Computed values

clean (110) surface of tungsten, surface W atom (bonded to H and 10 W, and to C of the adsorbate; level with the adsorbate-free surface's top heavy atom) beside intact adsorbed MeCHO, coverage 0.88 per nm² by r2SCAN+rVV10 => d(W–H) 1.96 angstrom, min. W-W bond distance 2.66 angstrom, maximum W–W bond length 3.31 angstrom, tungsten–carbon bond distance to the adsorbate 2.29 angstrom